{"compound": "CuAu-type InGaAs2", "system": "Zn(Ga)-V(As) pair, ordered phase of the alloy, minimum-energy defect configuration at each q", "method": "HSE06 hybrid DFT", "remark": "not checked against measurements", "change in formation energy at a hydrostatic volume change of +1.5% (charge +2, Fermi level at the valence band top) [meV]": -146, "change in formation energy at +2% biaxial strain in the (001) plane (charge +2, Fermi level at the valence band top) [meV]": -301, "change in formation energy at +1% strain under uniaxial stress along [100] of the tetragonal cell in the most favourable orientation (charge +2, Fermi level at the valence band top) [meV]": -45}
{"compound": "fluorinated β-Ga2O3(010) with 11.6 F/nm²", "system": "ligand transfer F* + Htfac → tfac* + HF (tfac = trifluoroacetylacetonate), which hands tfac to a top Ga atom (originally bonded to 3 F and 2 O), 1.37 nm² slab cell", "method": "RPBE//r2SCAN+rVV10", "remark": "not checked against measurements; the surface is metastable, as it has a lower form", "adsorption energy before reaction (negative if bound) [eV]": -0.14, "reaction energy (from the separated reactants to the separated products) [eV]": 0.38, "reaction energy (from the separated reactants to the separated products, in the surface's lowest form found) [eV]": 0.31}